Calculated properties

ZnRh₂ (space group Fd-3m, cubic), lattice parameters set to MgRh₂ values
functional: WC
largest single-site spin moment (m_max): 0.000 Bohr magnetons

Cs₃CuF₆ (space group P-1, triclinic)
functional: r²SCAN+D3(BJ)-ATM
largest single-site spin moment (m_max): 1.224 Bohr magnetons

Ba2V3O9 (space group P21), +1.5% uniaxial strain along [001]
functional: HSE06 hybrid DFT
largest single-site spin moment (m_max): 0.781 Bohr magnetons
E(ε) − E(0): 1.036 meV/atom
σ_uniaxial (tensile > 0): 1.507 GPa

NiPbF6 (space group R-3)
functional: AK13
largest single-site spin moment (m_max): 1.724 Bohr magnetons

Nd₃BaN (space group Pm-3m, cubic)
functional: HISS
largest single-site spin moment (m_max): 3.105 Bohr magnetons

RbVSe₂ (space group I-4m2, tetragonal)
functional: HSE06 hybrid DFT
largest single-site spin moment (m_max): 1.962 Bohr magnetons

Fr₂MoAgI₆ (space group Fm-3m, cubic)
functional: DFT (PBEsol)
largest single-site spin moment (m_max): 2.371 Bohr magnetons

AgNi₂VS₄ (space group P-42m, tetragonal), +1.2% [110] uniaxial strain
functional: HSE06 hybrid DFT
largest single-site spin moment (m_max): 0.964 Bohr magnetons
E(ε) − E(0): 0.375 meV/atom
σ_uniaxial (tensile > 0): 0.454 GPa

Ta₂SnVS₈ (space group Pmm2, orthorhombic)
functional: HISS
largest single-site spin moment (m_max): 1.808 Bohr magnetons

stannite-type Cu₂CoGeSe₄
functional: r2SCAN meta-GGA
largest single-site spin moment (m_max): 2.111 Bohr magnetons

TiAlO3 (space group R-3), on the lattice of TiRuO3
functional: HSE06 hybrid DFT
largest single-site spin moment (m_max): 0.779 Bohr magnetons

TiMnTe₄ (space group P-3m1, trigonal)
functional: HSE03
largest single-site spin moment (m_max): 3.954 Bohr magnetons

AuO2F6 (space group P-1), at 1 GPa
functional: vdW-DF-C09
largest single-site spin moment (m_max): 0.510 Bohr magnetons

Ba2OsBiO6 (space group R-3), +1.5% uniaxial strain along [1-100]
functional: DFT (PBEsol)
remark: not the ground state
largest single-site spin moment (m_max): 1.499 Bohr magnetons
E(ε) − E(0): 0.549 meV/atom
σ_uniaxial (tensile > 0): 1.381 GPa

MnS (space group Cmc2₁, orthorhombic)
functional: r2SCAN meta-GGA
largest single-site spin moment (m_max): 4.277 Bohr magnetons
observed: MnS (α, Fm-3m): ordered moment = 5 μB (for Mn, 4.2 K)

K₂FeGeTe₄ (space group I-42m, tetragonal)
functional: HSE06 hybrid DFT
remark: doubtful: the cell isn't fully relaxed
largest single-site spin moment (m_max): 3.575 Bohr magnetons

WCrO4 (space group Immm)
functional: optB88-vdW
largest single-site spin moment (m_max): 2.561 Bohr magnetons

MnMoN₂ (space group P6₃/mmc, hexagonal)
functional: HSE06 hybrid DFT
remark: not the ground state
largest single-site spin moment (m_max): 4.332 Bohr magnetons

AuCrO₂ (space group R-3m, rhombohedral)
functional: PBEsol+SOC
remark: not the ground state
largest single-site spin moment (m_max): 2.821 Bohr magnetons
highest atom-resolved orbital moment m_L in absolute value: 0.025 Bohr magnetons

ordered MnS₀.₈Se₀.₂ (space group Cm, monoclinic), lattice parameters set to Cd₅S₄Se values
functional: WC
largest single-site spin moment (m_max): 4.777 Bohr magnetons

KCoO₂ (space group P4/nmm, tetragonal), +2% biaxial (001) strain at constant perpendicular cell length
functional: HSE06 hybrid DFT
remark: not the ground state
largest single-site spin moment (m_max): 2.919 Bohr magnetons
E(ε) − E(0): 7.629 meV/atom
direction-averaged in-plane stress σ_ip (positive for tension): 4.037 GPa

RbFeS₂ (space group C2/c, monoclinic)
functional: DFT-LDA
largest single-site spin moment (m_max): 2.859 Bohr magnetons
observed: ordered moment = 1.83 μB (for Fe, moment slightly tilted from chain axis)

cubic double perovskite Sr₂IrNiO₆
functional: rev-vdW-DF2+SOC
largest single-site spin moment (m_max): 0.002 Bohr magnetons

ZrMn₂O₆ (space group P-31m, trigonal), lattice parameters set to TiMn₂O₆ values
functional: r2SCAN meta-GGA
largest single-site spin moment (m_max): 2.539 Bohr magnetons